Calculated properties

| compound | system | method | remark | result |
|---|---|---|---|---|
| Mn_5 on clean monoclinic HfO2(-111) | minimum-energy configuration found, non-reacted with the surface | DFT-PBEsol | the same calculation in r2SCAN+rVV10 missed its lab check | binding energy per atom relative to free atoms (positive = bound) 2.65 eV; fragmentation energy into adsorbed clusters of 3 and 2 atoms 2.71 eV |
| Ni_4 on Si(111):CH3, one CH3 per outermost Si atom | minimum-energy configuration found, non-reacted with the surface | rev-vdW-DF2 | the same calculation in r2SCAN+rVV10 missed its lab check; may include a change of the surface itself; an atom lies within the surface; the program warned about an electronic state; the flat form isn't level | binding energy per atom relative to free atoms (positive = bound) 4.01 eV |
| tin cluster containing 3 atoms on alpha-cristobalite SiO2(101), single silanol density 4.9 per nm² | minimum-energy configuration found, non-reacted with the surface | DFT-PBEsol | the same calculation in r2SCAN+rVV10 missed its lab check; may include a change of the surface itself; the program warned about an electronic state | binding energy per atom relative to free atoms (positive = bound) 2.14 eV |
| a 3-atom Pt cluster on TiN(111), with a full layer of F in the places of the next N | lowest form found, including any reaction with the surface | DFT-PBEsol | the same calculation in r2SCAN+rVV10 missed its lab check; may include a change of the surface itself; it reacts with the surface, and a lower structure may well be missing; the program warned about an electronic state; an idealized termination | binding energy per atom relative to free atoms (positive = bound) 4.47 eV |
| Pt_6 cluster on the clean wurtzite ZnO(10-10) surface | minimum-energy configuration found, non-reacted with the surface | rev-vdW-DF2 | the same calculation in r2SCAN+rVV10 missed its lab check; rests on an intact structure that is metastable against reacting with the surface; the program warned about an electronic state | binding energy per atom relative to free atoms (positive = bound) 4.46 eV |
| Pt ad-cluster of 5 atoms on Cu(100) | minimum-energy configuration found, non-reacted with the surface | DFT-PBEsol | the same calculation in r2SCAN+rVV10 missed its lab check; a larger cell may hold a lower, longer shape; the program warned about an electronic state | binding energy per atom relative to free atoms (positive = bound) 5.99 eV |
| Ru cluster with 6 atoms on a free-standing MoS2 single layer containing V_S at one in 16 top S sites | minimum-energy configuration found, non-reacted with the surface | HSE06+D3(BJ)//r2SCAN+rVV10 | the same calculation in r2SCAN+rVV10 missed its lab check | binding energy per atom relative to free atoms (positive = bound) 4.08 eV |
| 5-atom Pt cluster on the bare α-Al2O3(0001) surface | minimum-energy configuration found, non-reacted with the surface | rev-vdW-DF2 | the same calculation in r2SCAN+rVV10 missed its lab check; the program warned about an electronic state | binding energy per atom relative to free atoms (positive = bound) 4.12 eV |
| a 5-atom Pt cluster on monolayer h-BN | lowest form found, unreacted with the surface | DFT-PBEsol | the same calculation in r2SCAN+rVV10 missed its lab check; the program warned about an electronic state | binding energy per atom relative to free atoms (positive = bound) 3.89 eV |
| Pt_4/ZrN(100) (clean surface) | minimum-energy configuration found, non-reacted with the surface | DFT-PBEsol | the same calculation in r2SCAN+rVV10 missed its lab check; the program warned about an electronic state | binding energy per atom relative to free atoms (positive = bound) 5.76 eV |